Calculated properties

Calculations on the ZrN (B1) phase at N richness 0.5 with Quantum ESPRESSO (PBE, unrelaxed) yield an avg. workfunction of 2.54 eV and a work function spread of 0 meV. With DFT (PBE), we obtain for TiN (B1) at N richness 0.5 an avg. workfunction of 2.89 eV, a work function spread of 0 meV and a mean value of the surface stress of 3.98 N/m. With our DFT code (PBE, five facets), we obtain for RhMg (B2) at Mg richness 1 an avg. workfunction of 3.05 eV and a mean value of the surface stress of -0.0738 N/m. Calculations on L1_2 Cu3Au at Au richness 1 with our DFT code (PBE, five facets) yield an avg. workfunction of 4.95 eV, a work function spread of 77 meV and a mean value of the surface stress of -1.82 N/m.